crystal	space group	method	result
Ti3NiPd3As4 (titanium nickel palladium arsenide)	Pm	r2SCAN meta-GGA	4s orbital population per As atom (occupied states) 1.6; centre of gravity of the occupied As 4s states with respect to the Fermi energy -12.13 eV; 4p orbital population per As atom (occupied states) 3.8; centre of gravity of the occupied As 4p states with respect to the Fermi energy -4.26 eV
Rb2HfBr4F2	C2/m	r²SCAN+rVV10	2p orbital population per F atom (occupied states) 5.6; F 2p-band center vs. VBM (occupied states) -3.73 eV
Zr4Ni7Ge6	Im-3m	r2SCAN meta-GGA	4p orbital population per Ge atom (occupied states) 3.1; centre of gravity of the occupied Ge 4p states with respect to the Fermi energy -3.88 eV
Mg4Pt7Si6 (magnesium platinum silicide)	Im-3m	r2SCAN meta-GGA	5d orbital population per Pt atom (occupied states) 9.0; centre of gravity of the occupied Pt 5d states with respect to the Fermi energy -4.96 eV; 3p orbital population per Si atom (occupied states) 3.1; centre of gravity of the occupied Si 3p states with respect to the Fermi energy -4.86 eV